Computed values

Formula	Symmetry	Case	Functional	Remark	Unrelaxed cleavage energy (total for both faces) [J m⁻²]	Maximum traction under rigid separation (estimated at the r2SCAN peak-traction opening) [GPa]
AlTi₂C	P6₃/mmc, No. 194	(112̄0) cleavage, MAX-phase structure, cut between atomic planes 1.53 Å apart, with Ti, Al and C outermost on both sides	RPBE on rescaled r2SCAN geometries	not checked against measurements	4.82	31.8